compound & symmetry & case & theory & remark & result \\
\hline
low-density amorphous InGaZnO$_4$ (5.53 g/cm³) & - & In atom (neighbours O at 2.11, 2.12, 2.14, 2.23, 2.29 and 2.32 Å; nearest metal Ga at 3.07 Å; 5.43 Å from the defect) at an O vacancy (charge +1; the missing O was bonded to 3 In; nearest metals In at 2.1 Å, In at 2.3 Å, In at 2.4 Å, Ga at 3.6 Å and Zn at 3.7 Å) & LAK on r2SCAN geometries & not checked against measurements; a learned potential made the glass; the isotropic part lacks core polarization; this form is never the stable one in HSE06 & A$_{iso}$(¹¹⁵In) 102 MHz; ¹¹⁵In hyperfine coupling tensor principal component (smallest in magnitude) 100 MHz; middle eigenvalue of the In-115 hyperfine matrix (ordered by magnitude) 101 MHz; ¹¹⁵In hyperfine coupling tensor principal component (largest in magnitude) 106 MHz \\
YAG (Y3Al5O12) & Ia-3d & Zn on Al's site, on the 24d site with 4 O neighbours at a mean 1.77 Å & DD-RSH-CAM & this method missed its lab check on levels & ZPL energy for electron capture by the 0 charge state 5.94 eV; Franck–Condon shift for electron capture at charge 0 1.62 eV; average phonon energy ⟨ħω⟩ for electron trapping at a defect of charge 0 58 meV; HR factor S, lower limit (e⁻ capture, charge state 0) 28.0; classical barrier for nonradiative electron capture in the 0 charge state 2.89 eV; PL peak position for radiative electron capture by the 0 charge state 4.32 eV \\